Simulation summary

thermal-mode ALD Ir on Ir(211) (precursor: Ir(CH2CHCH2)3, co-reactant: NH3), doses: 10 Pa for 2 s then 100 Pa for 10 s, with 5 s purges by a mean-field microkinetic model on optB88-vdW//rev-vdW-DF2 (worse than guessing on published processes) (remark: this model missed its lab check; every site acts as a step edge in the model; the precursor already loosens a ligand as it lands; the model has no sink for the precursor's carbon, so any that stays limits growth; unlimited, CVD-like growth from an endless supply of gas, with solid C favoured) → net Ir GPC at 400 °C 46 atoms/nm²